Calculated properties

* Fr5Br4I (Immm), (100) surface, 5.2 Å film: HSEsol ionization energy 5.86 eV
* ScNaK₂F₆, (100) film, thickness ≈ 12 Å: DFT-LDA ionization energy 7.06 eV
* Cd₂OTe (I4̄2d), (110) surface plane, 4.1 Å slab: DFT-LDA ionization energy 5.91 eV
* Cd3Zn2SeTe4 (I-4m2), (100) surface, 6.6 Å film: DFT-LDA ionization energy 5.39 eV